crystal	space group	case	method	remark	result
vesignieite BaH2Cu3V2O10	C2/m, monoclinic	(010)-plane biaxial strain: +2%, cell clamped out of plane	PET-MAD-S 1.6 (machine-learned potential)	-	strain energy per atom 5.529 meV atom⁻¹; average in-plane stress (tensile positive) 3.562 GPa
indium gallium aluminum phosphide InGa2Al2P5	Imm2, orthorhombic	(010)-plane biaxial strain: -3.6%, cell clamped out of plane	LDA	doubtful	strain energy per atom 37.61 meV atom⁻¹
ordered Mo0.5W0.5S2	P-6m2, hexagonal	under biaxial strain of -1% in the (0001) plane	GFN1-xTB (tight binding)	doubtful: it relaxed to a cell whose proportions differ from the given one's by over 8%	strain energy per atom 2.350 meV atom⁻¹; average in-plane stress (tensile positive) -2.217 GPa
hafnium nitride HfN	P63/mmc, hexagonal	under biaxial strain of -1.5% in the (0001) plane	GGA-PBEsol	-	strain energy per atom 11.15 meV atom⁻¹; average in-plane stress (tensile positive) -10.02 GPa